formula & symmetry & system & theory & remark & result \\
\hline
TeCl⁺ + O + 2e⁻ channel in electron ionization of gaseous TeOCl & - & - & PBE0-D3(BJ)//ωB97X-D3(BJ) & not checked against measurements & thermochemical threshold E$_{th}$(0 K) 12.40 eV \\
reaction Rh(acac)(cod)* → Rh(cyclo[CH2CH2CHCHCH2CHCHCH])(acac)* + H* on Rh(111) precovered with 1.3 acac per nm² & - & 1.57 nm² cell, acac: acetylacetonate, cod: 1,5-cyclooctadiene & harmonic transition-state theory on optB88-vdW//rev-vdW-DF2 & the same calculation in rev-vdW-DF2 missed its lab check on clean surfaces' barriers; any barrier to entering the layer is left out; may be too fast, as any rise to the separated fragments isn't counted & log10 of the reactive sticking probability at 300 °C, assuming no blocking by the layer 0.0 \\
Si & #227 & ordered alloy with Pb substituting for 1 of 16 Si atoms, electrically neutral F$\bar{4}$3m cell of Si$_{15}$Pb, tensile test along [111], fully relaxed apart from the imposed strain & HSE06 on r2SCAN geometries & on a coarse k-mesh that may miss the band edges & HOMO–LUMO gap at the maximum r2SCAN stress (zero if the dopant introduces carriers) 0.07 eV \\
Si–N bond-breaking reaction between OH⁻ and a cluster mimicking silicon nitride (Si(NH$_2$)$_3$-NH$_2$) under aqueous conditions & - & plus 3 explicit H2O, etchant conc. 1 M, proceeding associatively & ωB97M-V/C-PCM//B3LYP-D4 & this method missed its lab check & relative Gibbs energy of the pre-reactive complex (25 °C, separated reactants as zero) 36.5 kJ/mol; Gibbs free energy change at 25 °C from the separated reactants to transition state 1 (Si-O bond-forming step) 72.8 kJ/mol; Gibbs free energy of the first intermediate (adduct) relative to the separated reactants at 25 °C 51.9 kJ/mol; Gibbs free energy change from the isolated reactants to the second transition state (hydrogen transfer) at 25 °C 57.1 kJ/mol; G$_{rel}$ of intermediate 2 (adduct, 25 °C, reference: reactants at infinite separation) 44.5 kJ/mol; Gibbs free energy of the product complex relative to the separated reactants at 25 °C -28.2 kJ/mol \\
t-HfO$_2$ (110) slab in vacuum (P42/nmc, 6 cation layers) & - & indexing cell 3.6 Å × 3.6 Å × 5.2 Å, H$_2$O uptake of 4 per 26 Å² per side & LDA on r2SCAN+rVV10 geometries & the same calculation in r2SCAN+rVV10 missed its lab check & surface formation energy (mean of both faces, relative to the crystal and free H2O at 0 K) -1.93 J/m2 \\
bare monoclinic WO3(001) & - & ordered monolayer of the amine C12H27N (R-NH2 → RNH2*, R = dodecyl), 1.84 molecules per nm², 1 per cell & optB88-vdW on rev-vdW-DF2 geometries & this kind of calculation missed its lab check; such changes were mostly too negative & ΔΦ (vacuum level shift, no band bending) -1.28 eV \\
AlMe3 adsorbed on AlN(10-10), with one F on each top Al and one H on each top N & - & coverage 1.08 per nm², intact & r2SCAN+rVV10 & - & surface deformation energy 0.09 eV; deformation energy of the adsorbate 0.20 eV; interaction energy of the deformed adsorbate and surface -1.25 eV; nonlocal dispersion component of E$_{ads}$ -0.35 eV \\
polar orthorhombic ZrO$_2$ (space group Pca2_1) with 3.12% of the cations replaced by Y and 3.12% by Nb & - & σ = 0, Zr$_{30}$YNbO$_{64}$ SQS (one configuration), monodomain, direction 1 = longest axis, direction 3 = +P defined from the fluorite structure & DFT-r2SCAN & not checked against measurements & e$_{33}$ -1.54 C/m²; e$_{31}$ -2.14 C/m²; e$_{32}$ -1.96 C/m²; e$_{15}$ -0.33 C/m²; e$_{24}$ 0.77 C/m² \\
gaseous TaF5(NMe3) & - & name: pentafluoro(trimethylamine)tantalum & PBE0-D3(BJ)//ωB97X-D3(BJ) & not checked against measurements & VIE 11.14 eV; adiabatic IP (cation fragments into a weakly bound complex) 8.60 eV; adiabatic electron affinity 0.35 eV; anion vertical detachment energy 1.11 eV \\
amorphous indium gallium zinc oxide with an atomic ratio of In:Ga:Zn = 5:1:6 & - & Zn atom (bonded to 4 O at 1.91 to 1.99 Å) (the lower in coupling of 2 such), pristine structure from quench run 2 & r2SCAN with semicore states & such values missed their lab check; a learned potential made the glass & ⁶⁷Zn quadrupolar coupling constant C_Q -14.3 MHz \\
α-Ga$_2$O$_3$ & - & Mn-on-Ga substitution, Δμ$_i$ = 0 for all elements, relative to the elemental phases & rev-vdW-DF2 with HSE06 band edges & not checked against measurements & energy of defect formation with the Fermi level at the gap centre -0.29 eV; favored charge state for the Fermi level at the gap center 1 e \\
fluorine–molybdenum neutral-atom pair in isolation & - & lowest-energy spin-unrestricted solution found & scalar-relativistic r2SCAN & - & mean-square total spin ⟨S²⟩ at a distance of 0.2 Å 0.75; mean-square total spin ⟨S²⟩ at a distance of 0.25 Å 0.75; mean-square total spin ⟨S²⟩ at a distance of 0.3 Å 0.75; mean-square total spin ⟨S²⟩ at a distance of 0.35 Å 0.75; mean-square total spin ⟨S²⟩ at a distance of 0.4 Å 0.75; mean-square total spin ⟨S²⟩ at a distance of 0.45 Å 0.75 \\
gaseous TiCl4 & - & p = 10 Pa, p(N$_2$) = 100 Pa & r2SCAN-D4//PBE0-D3(BJ) & not checked against measurements & log₁₀ of the equilibrium monomer fraction on a formula-unit basis at 100 °C 0.0; log₁₀ of the equilibrium monomer fraction on a formula-unit basis at 200 °C 0.0; log₁₀ of the equilibrium monomer fraction on a formula-unit basis at 300 °C 0.0; log₁₀ of the equilibrium monomer fraction on a formula-unit basis at 400 °C 0.0 \\
the gas-phase dissociative ionization e⁻ + SiCl2(NHMe2) → SiCl2 + HNMe2⁺ + 2 e⁻ & - & - & PBE0-D3(BJ)//ωB97X-D3(BJ) & not checked against measurements & thermochemical threshold E$_{th}$(0 K) 9.29 eV \\
amorphous InGaZnO4 of low density (4.75 g/cm³) & - & In atom (neighbours O at 2.10, 2.11, 2.12, 2.14 and 2.15 Å; nearest metal In at 3.09 Å), defect-free, quenched sample 7 & r2SCAN ΔSCF & not checked against measurements; a learned potential made the glass & In 3d BE shift vs. mean In BE of the defect-free film -0.31 eV \\
gas-phase reaction e + CH$_3$CF$_2$CH$_3$ → CH$_3$CFCH$_3$ + F⁺ + 2e & - & parent molecule: 2,2-difluoropropane & ωB97M-V//ωB97X-D3(BJ) & - & thermochemical threshold E$_{th}$(0 K) 22.67 eV \\
atomic F adsorbed on hydroxylated MgO(111), with 13.1 bridging OH per nm² & - & coverage 1.09 per nm², reacted: on 3 Mg, HO came loose from the slab, and in the surface 3 Mg-O bonds opened & rev-vdW-DF2//r2SCAN+rVV10 & not checked against measurements; other products may be lower & energy change on reactive adsorption of the gas-phase molecule (negative if exothermic) -2.54 eV \\
unimolecular dissociation pathway MgBr(NH$_2$)⁻ → NH$_2$⁻ + MgBr in vacuum & - & - & ωB97M-V//ωB97X-D3(BJ) & not checked against measurements & dissociation energy (T = 0 K) 3.48 eV \\
gaseous Al(SiMe3)Cl & - & name: chloro(trimethylsilyl)aluminium & r2SCAN-D4//ωB97X-D3(BJ) & not checked against measurements & VIE 7.00 eV; adiabatic ionisation energy to the rearranged cation 6.28 eV; VEA 0.89 eV; adiabatic electron affinity 1.34 eV; anion vertical detachment energy 1.66 eV \\
elementary step H$_2$O* + Cl* → HCl* + OH* on β-Mo$_2$N(001) with mixed Mo/N termination & - & - & rev-vdW-DF2 & this method missed its lab check; a lower minimum lies just before the saddle & barrier height from the separately adsorbed reactants 1.33 eV \\
CH$_3$OH* + F* -> CH$_3$O* + HF* on Ir (211) & - & - & harmonic transition-state theory on RPBE//rev-vdW-DF2 & the saddle is mainly another motion than the bond's breaking & base-10 logarithm of the per-site forward rate constant in s⁻¹ at 200 °C and unit coverages 9.3; base-10 logarithm of the per-site forward rate constant in s⁻¹ at 300 °C and unit coverages 9.7; base-10 logarithm of the per-site forward rate constant in s⁻¹ at 400 °C and unit coverages 9.9; log10 of the reverse rate constant in s⁻¹ at 300 °C, per site at unit coverages 8.9 \\
gallium–tantalum neutral-atom pair in isolation & - & energetically most favorable electronic state identified & scalar-relativistic r2SCAN & - & E(next) − E(lowest) for the electron configurations found at R = 1.8 Å 0.19 eV; E(next) − E(lowest) for the electron configurations found at R = 2 Å 0.04 eV; E(next) − E(lowest) for the electron configurations found at R = 2.2 Å 0.17 eV; E(next) − E(lowest) for the electron configurations found at R = 2.4 Å 0.02 eV \\
an isolated pair of neutral Rb and Mo atoms & - & lowest electronic state found, spin-unrestricted & scalar-relativistic r2SCAN & - & mean-square total spin ⟨S²⟩ at a distance of 0.8 Å 0.77; mean-square total spin ⟨S²⟩ at a distance of 0.9 Å 0.75; mean-square total spin ⟨S²⟩ at a distance of 1 Å 3.75; mean-square total spin ⟨S²⟩ at a distance of 1.1 Å 3.76; mean-square total spin ⟨S²⟩ at a distance of 1.2 Å 3.76; mean-square total spin ⟨S²⟩ at a distance of 1.3 Å 3.76 \\
borophosphosilicate glass with three B and two P to 14 Si (modelled as Si28B6P4O75) & - & reaction B-O + HF → B-F + H-O of one molecule with one B-O bond, mean over 3 typical bonds & r2SCAN+rVV10 & this method missed its lab check on reaction energies; the glass is a bond-switching model; at some sites the attacked bond doesn't fully break & ΔE$_r$ with respect to the isolated gas molecule and the empty glass host (exothermic if < 0) -0.36 eV \\